DFT results

We ran r²SCAN on Sc3Zr in P63/mmc and found that its optical reflectivity R at 450 nm is 59 %, its optical reflectivity R at 550 nm is 56 %, its optical reflectivity R at 633 nm is 56 % and its optical reflectivity R at 650 nm is 55 %. We ran r²SCAN on Sn2CuNiLa in P4/nmm, No. 129 and found that its optical reflectivity R at 450 nm is 43 %, its optical reflectivity R at 550 nm is 51 %, its optical reflectivity R at 633 nm is 55 % and its optical reflectivity R at 650 nm is 55 %. When ZnNi2Ti in Fm-3m, No. 225 is calculated with r²SCAN, the optical reflectivity R at 450 nm is 47 %, the optical reflectivity R at 550 nm is 58 %, the optical reflectivity R at 633 nm is 51 % and the optical reflectivity R at 650 nm is 50 %. When FeMn2 in I4/mmm, No. 139 is calculated with r²SCAN, the optical reflectivity R at 450 nm is 54 %, the optical reflectivity R at 550 nm is 58 %, the optical reflectivity R at 633 nm is 59 % and the optical reflectivity R at 650 nm is 59 %. When SrMgAu4Zn2 in R-3m is calculated with r²SCAN, the optical reflectivity R at 450 nm is 59 %, the optical reflectivity R at 550 nm is 71 %, the optical reflectivity R at 633 nm is 78 % and the optical reflectivity R at 650 nm is 78 %. When GaNi4Ta in C2/m, No. 12 is calculated with r²SCAN, the optical reflectivity R at 450 nm is 50 %, the optical reflectivity R at 550 nm is 48 %, the optical reflectivity R at 633 nm is 48 % and the optical reflectivity R at 650 nm is 48 %. We ran r²SCAN on CaZrZn17 in R3m and found that its optical reflectivity R at 450 nm is 64 %, its optical reflectivity R at 550 nm is 59 %, its optical reflectivity R at 633 nm is 60 % and its optical reflectivity R at 650 nm is 60 %. When GaIr2Li6 in R-3m, No. 166 is calculated with r²SCAN, the optical reflectivity R at 450 nm is 57 %, the optical reflectivity R at 550 nm is 61 %, the optical reflectivity R at 633 nm is 61 % and the optical reflectivity R at 650 nm is 61 %. When Cu4Er3Si4 in Immm, No. 71 is calculated with r²SCAN, the optical reflectivity R at 450 nm is 47 %, the optical reflectivity R at 550 nm is 45 %, the optical reflectivity R at 633 nm is 50 % and the optical reflectivity R at 650 nm is 50 %. When Nb4TaSe2S2 in C2/m, No. 12 is calculated with r²SCAN, the optical reflectivity R at 450 nm is 48 %, the optical reflectivity R at 550 nm is 51 %, the optical reflectivity R at 633 nm is 52 % and the optical reflectivity R at 650 nm is 52 %. We ran r²SCAN on Y2Pt3AuSn4 in P-4m2 and found that its optical reflectivity R at 450 nm is 45 %, its optical reflectivity R at 550 nm is 48 %, its optical reflectivity R at 633 nm is 50 % and its optical reflectivity R at 650 nm is 49 %. We ran r2SCAN+rVV10 on Bi4PdRhSr2 in Amm2, No. 38 and found that its optical reflectivity R at 450 nm is 41 %, its optical reflectivity R at 550 nm is 46 %, its optical reflectivity R at 633 nm is 52 % and its optical reflectivity R at 650 nm is 53 %. We ran r²SCAN on PdGd2Si3 in P6/mmm, No. 191 and found that its optical reflectivity R at 450 nm is 46 %, its optical reflectivity R at 550 nm is 49 %, its optical reflectivity R at 633 nm is 49 % and its optical reflectivity R at 650 nm is 48 %. When Sc5Re2C7 in Cmmm is calculated with r²SCAN, the optical reflectivity R at 450 nm is 43 %, the optical reflectivity R at 550 nm is 42 %, the optical reflectivity R at 633 nm is 44 % and the optical reflectivity R at 650 nm is 43 %. We ran r²SCAN on CuPd2Zr2 in P4/mbm, No. 127 and found that its optical reflectivity R at 450 nm is 48 %, its optical reflectivity R at 550 nm is 50 %, its optical reflectivity R at 633 nm is 51 % and its optical reflectivity R at 650 nm is 52 %. We ran r²SCAN on Nb3Mo in Fm-3m and found that its optical reflectivity R at 450 nm is 59 %, its optical reflectivity R at 550 nm is 58 %, its optical reflectivity R at 633 nm is 58 % and its optical reflectivity R at 650 nm is 59 %.